DFT results

PBE0-D3(BJ)//ωB97X-D3(BJ) run on gaseous Ir(N(CH3)2)F5 (remark: spin-contaminated; strong spin-orbit coupling is left out) finished: energy of the quartet relative to the doublet = 22.5 kJ/mol
r²SCAN-D4//PBE0-D3(BJ) run on gaseous IrBr4 (remark: a ground state's spin is unsure) finished: energy of the quartet relative to the doublet = -8.5 kJ/mol
PBE0-D3(BJ) run on gaseous Co(MeCp)2 (remark: a ground state's spin is unsure) finished: energy of the quartet relative to the doublet = 22.0 kJ/mol
r²SCAN-D4//PBE0-D3(BJ) run on gaseous Zr(OH) finished: energy of the quartet relative to the doublet = 1.7 kJ/mol
ωB97M-V//PBE0-D3(BJ) run on gaseous Zr(NMe2) (remark: a ground state's spin is unsure) finished: energy of the quartet relative to the doublet = 31.7 kJ/mol
PBE0-D3(BJ) run on gaseous Ru(mmp)3, mmp: 1-methoxy-2-methyl-2-propoxo finished: energy of the quartet relative to the doublet = 26.4 kJ/mol
ωB97M(2)//PBE0-D3(BJ) run on gaseous ZrF (remark: a ground state's spin is unsure) finished: energy of the quartet relative to the doublet = 16.1 kJ/mol
PBE0-D3(BJ)//ωB97X-D3(BJ) run on gaseous RhF5I (remark: spin-contaminated; a ground state's spin is unsure) finished: energy of the quartet relative to the doublet = -1.1 kJ/mol